Crystal & Symmetry & Case & Functional & Theoretical direct band gap [eV] \\
\hline
trigonal ZnSiN₂(112̄0) surface & P3m1 & 7.6 Å thick layer & HSE06@PBE & 2.524 \\
monoclinic HfTiO₄(100) surface & C2/m & 15.0 Å thick layer & PBEsol & 2.153 \\